Formula	Symmetry	System	Method	Remark	Phonon frequency (below which 50% of the heat is carried) [THz]	Phonon mean free path (below which 50% of the heat is carried) [nm]
wurtzite aluminium nitride	P63mc	H(N) center, charge state +2, free-carrier scattering neglected, defect concentration 1 × 10²⁰ cm⁻³, T = 300 K, RTA	HSE06 (partly with r²SCAN force constants) + T-matrix and Boltzmann transport	the same calculation in r2SCAN missed its lab check on dopants that give free carriers; the defect's scattering is probably a little low	3.1	740
3C-carborundum	F-43m	Ir(C) center, charge state +1, free-carrier scattering neglected, defect concentration 1 × 10²⁰ cm⁻³, T = 300 K, RTA	r²SCAN + T-matrix and Boltzmann transport	this method missed its lab check on dopants that give free carriers; the defect's scattering is probably a little low	5.9	140
alpha-aluminium oxide	R-3c	H(O) center, charge state +1, free-carrier scattering neglected, defect concentration 1 × 10²⁰ cm⁻³, T = 300 K, RTA	PBEsol (partly with r²SCAN force constants) + T-matrix and Boltzmann transport	the same calculation in r2SCAN missed its lab check on dopants that give free carriers; the defect's scattering is probably a little low	4.6	50
C	Fd-3m	Y on C's site, neutral, 1 unpaired electron, 1e20 defects/cm³, 300 K, relaxation-time approximation	r²SCAN + T-matrix and Boltzmann transport	this method missed its lab check; leaves out scattering by the defect's spin or reorientation; rough, as a distortion around the defect is nearly unstable	13	97